Computed values

Crystal, Case, Method, Remark, "Surface energy (mean of both faces, relative to the crystal and free NH3 at 0 K) [J m-2]", ΔE vs. bulk hexagonal (P-3m1) plus isolated NH3 at 0 K [meV per cation], ΔE per adsorbed NH3 with respect to the clean film (negative when adsorption is favored) [eV]
substrate-free (0001) slab of 4 cation planes cut from hexagonal La2O3 (space group P-3m1), "indexed on a 3.9 × 3.9 × 6.1 Å cell, 2×2 cell, with 1 NH3 taken up on each face per 53 Å² cell", r²SCAN on r²SCAN+rVV10 geometries, not checked against measurements, 0.6, 263.3, -0.533